Simulation summary

| Crystal | System | Functional | Magnetic moment within the Al's atomic spheres (at 64.46 fs) [μB] | Magnetic moment within the Al's atomic spheres (at 81.3 fs) [μB] | Magnetic moment within the Al's atomic spheres (at 102.3 fs) [μB] | Magnetic moment within the Al's atomic spheres (at 126.3 fs) [μB] |
|---|---|---|---|---|---|---|
| O-modified Al(111) (7.3 O nm⁻² added to the bare surface) | recoil ejection of Al from the surface, kick along the outward normal to the Al atom, which has 8 Al-Al and 2 Al-O bonds to the surface and lies 0.70 Å below the highest atom, 0.83 nm² cell at 0 K, one trajectory after a recoil of 7.078 eV | r2SCAN molecular dynamics | 0.00 | 0.00 | 0.09 | 0.10 |